We ran rev-vdW-DF2 on a 2D form of PbSnSeS$_{2}$ and found that its average nearest-neighbor distance is 2.679 Å, its geometric thickness (center to center of the outermost atoms) is 7.364 Å, its lattice parameter a is 3.866 Å, its lattice constant b is 6.702 Å, its average distance between Se and its 3 nearest neighbours is 2.755 Å and its average distance between S and its 3 nearest neighbours is 2.667 Å. We ran DFT-PBEsol on a (100)-oriented surface of TiPdSi$_{2}$ [Pmn2$_{1}$] (3.9 Å film) and found that its average nearest-neighbor distance is 2.455 Å, its film thickness measured between the outermost atomic centers is 2.269 Å and its shortest interatomic distance is 2.424 Å. We ran DFT-PBEsol on a (110)-oriented surface of PdZnAl [F$\bar{4}$3m] (8.3 Å film) and found that its average nearest-neighbor distance is 2.488 Å, its film thickness measured between the outermost atomic centers is 7.212 Å and its shortest interatomic distance is 2.407 Å. When the (11-20) surface of MgSnSTe [R3m] (6.1 Å film) is calculated with DFT (LDA), the average nearest-neighbor distance is 2.609 Å, the film thickness measured between the outermost atomic centers is 5.041 Å and the shortest interatomic distance is 2.465 Å. We ran DFT-r2SCAN on a (001)-oriented surface of Ru$_{2}$Rh [C2/m] (6.1 Å film) and found that its average nearest-neighbor distance is 2.600 Å, its film thickness measured between the outermost atomic centers is 4.354 Å and its shortest interatomic distance is 2.597 Å. When a (11$\bar{2}$0)-oriented surface of PtAg$_{3}$Cu$_{4}$ [R3m] (6.8 Å film) is calculated with DFT-PBEsol, the average nearest-neighbor distance is 2.540 Å, the film thickness measured between the outermost atomic centers is 5.888 Å and the shortest interatomic distance is 2.364 Å. When the (100) surface of SrSnP [P4/nmm] (8.6 Å film) is calculated with DFT-r2SCAN, the average nearest-neighbor distance is 2.631 Å, the film thickness measured between the outermost atomic centers is 6.468 Å and the shortest interatomic distance is 2.387 Å. We ran DFT (LDA) on a (110)-oriented surface of L10 NiCu (10.3 Å film) and found that its average nearest-neighbor distance is 2.409 Å, its film thickness measured between the outermost atomic centers is 8.612 Å and its shortest interatomic distance is 2.375 Å. When the (11-20) surface of Al2PAs [R3m] (9.9 Å film) is calculated with DFT-PBEsol, the average nearest-neighbor distance is 2.371 Å, the film thickness measured between the outermost atomic centers is 8.494 Å and the shortest interatomic distance is 2.323 Å. We ran DFT-PBEsol on the (10-10) surface of TiNbAlC [P-3m1] (5.3 Å film) and found that its average nearest-neighbor distance is 2.247 Å, its film thickness measured between the outermost atomic centers is 5.785 Å and its shortest interatomic distance is 2.048 Å. We ran DFT-PBE on a thin (110)-oriented layer of CsI (about 11 Å thick, with Rb for the outermost Cs) and found that its average nearest-neighbor distance is 3.700 Å, its geometric thickness (center to center of the outermost atoms) is 8.061 Å and its first-neighbor distance from a substitutional site to the film's host atoms is 3.625 Å. When a (11$\bar{2}$0)-oriented surface of TiNiSi$_{4}$ [R$\bar{3}$m] (5.5 Å film) is calculated with DFT-PBE, the average nearest-neighbor distance is 2.351 Å, the film thickness measured between the outermost atomic centers is 3.821 Å and the shortest interatomic distance is 2.281 Å. We ran DFT-PBEsol on LiH [Fm$\bar{3}$m] (remark: doubtful) and found that its average nearest-neighbor distance is 2.000 Å and its shortest interatomic distance is 2.000 Å. We ran DFT-PBE on a (100)-oriented surface of o-HfO$_{2}$ [Pca2$_{1}$] (10.6 Å film) and found that its average nearest-neighbor distance is 2.016 Å, its film thickness measured between the outermost atomic centers is 10.28 Å and its shortest interatomic distance is 1.971 Å. When a (100)-oriented surface of PdPt [P4/nmm] (5.5 Å film) is calculated with DFT (LDA), the average nearest-neighbor distance is 2.644 Å, the film thickness measured between the outermost atomic centers is 3.978 Å and the shortest interatomic distance is 2.629 Å. When a (010)-oriented surface of ordered CuIn$_{0.5}$Al$_{0.5}$O$_{2}$ [C2/m] (6.1 Å film) is calculated with DFT-PBEsol, the average nearest-neighbor distance is 1.857 Å, the film thickness measured between the outermost atomic centers is 4.740 Å and the shortest interatomic distance is 1.765 Å. When a (100)-oriented surface of ordered CrP$_{0.5}$As$_{0.5}$ [Pmn2$_{1}$] (4.7 Å film) is calculated with DFT-PBEsol (remark: doubtful), the average nearest-neighbor distance is 2.209 Å, the film thickness measured between the outermost atomic centers is 3.475 Å and the shortest interatomic distance is 2.074 Å. When the (100) surface of HfCoNiSi2 [I-4m2] (3.7 Å film) is calculated with DFT-PBEsol, the average nearest-neighbor distance is 2.239 Å, the film thickness measured between the outermost atomic centers is 2.998 Å and the shortest interatomic distance is 2.187 Å. When the (11-20) surface of wurtzite ZnTe [P63mc] (10.7 Å film) is calculated with DFT-PBEsol, the average nearest-neighbor distance is 2.589 Å, the film thickness measured between the outermost atomic centers is 8.898 Å and the shortest interatomic distance is 2.555 Å. We ran DFT-PBE on the (11-20) surface of Ba2ScTaS6 [R-3] (3.5 Å film) and found that its average nearest-neighbor distance is 2.509 Å, its film thickness measured between the outermost atomic centers is 2.567 Å and its shortest interatomic distance is 2.344 Å. We ran DFT-PBEsol on a (001)-oriented surface of PdNiSi$_{2}$ [P2$_{1}$] (4.6 Å film) and found that its average nearest-neighbor distance is 2.382 Å, its film thickness measured between the outermost atomic centers is 2.615 Å and its shortest interatomic distance is 2.359 Å. When a sheet of VS2 [P63/mmc] (1 layer) is calculated with PBE+D3(BJ), the average nearest-neighbor distance is 2.349 Å, the geometric thickness (center to center of the outermost atoms) is 2.988 Å and the lattice parameter a is 3.141 Å. When the (010) surface of marcasite-type FeP2 [Pnnm] (11.2 Å film) is calculated with DFT-PBEsol (remark: doubtful), the average nearest-neighbor distance is 2.196 Å, the film thickness measured between the outermost atomic centers is 9.999 Å and the shortest interatomic distance is 2.116 Å. When a 2D form of tetradymite-type Sb$_{2}$SeTe$_{2}$ (3 layers) is calculated with PBE+D3(BJ), the average nearest-neighbor distance is 2.984 Å, the geometric thickness (center to center of the outermost atoms) is 26.68 Å and the average spacing between neighboring layers is 9.817 Å. When a (100)-oriented surface of tetragonal InTe [I4/mcm] (4.3 Å film) is calculated with DFT-PBE, the average nearest-neighbor distance is 3.034 Å, the film thickness measured between the outermost atomic centers is 2.971 Å and the shortest interatomic distance is 2.863 Å. We ran DFT-PBEsol on a (11$\bar{2}$0)-oriented surface of Si$_{2}$CGe [P3m1] (3.5 Å film) and found that its average nearest-neighbor distance is 1.930 Å, its film thickness measured between the outermost atomic centers is 2.709 Å and its shortest interatomic distance is 1.791 Å. We ran PBE+D3(BJ) on a 2D form of WMo$_{2}$Se$_{6}$ [Cm] (2 layers) and found that its average nearest-neighbor distance is 2.531 Å, its geometric thickness (center to center of the outermost atoms) is 9.736 Å and its average spacing between neighboring layers is 6.376 Å. When the (100) surface of RuNiGeSi [P21] (9.4 Å film) is calculated with DFT-r2SCAN, the average nearest-neighbor distance is 2.388 Å, the film thickness measured between the outermost atomic centers is 7.873 Å and the shortest interatomic distance is 2.357 Å. When a (11$\bar{2}$0)-oriented surface of GeSiCSn [P3m1] (3.7 Å film) is calculated with DFT-PBEsol, the average nearest-neighbor distance is 1.996 Å, the film thickness measured between the outermost atomic centers is 2.921 Å and the shortest interatomic distance is 1.776 Å. When a (110)-oriented surface of NiCu$_{2}$ [Fm$\bar{3}$m] (7.5 Å film) is calculated with DFT-r2SCAN, the average nearest-neighbor distance is 2.333 Å, the film thickness measured between the outermost atomic centers is 5.992 Å and the shortest interatomic distance is 2.323 Å. We ran DFT-PBEsol on a (001)-oriented surface of rocksalt BaSe (13.1 Å film) and found that its average nearest-neighbor distance is 3.225 Å, its film thickness measured between the outermost atomic centers is 9.783 Å and its shortest interatomic distance is 3.208 Å. When the (11-20) surface of CdHgTe2 [R3m] (4.6 Å film) is calculated with DFT-PBEsol, the average nearest-neighbor distance is 2.743 Å, the film thickness measured between the outermost atomic centers is 2.837 Å and the shortest interatomic distance is 2.742 Å.